- AlPtLaSi₂ (I4mm, No. 107), (100) surface plane, 6.5 Å slab: HISS E_vac − EF 3.99 eV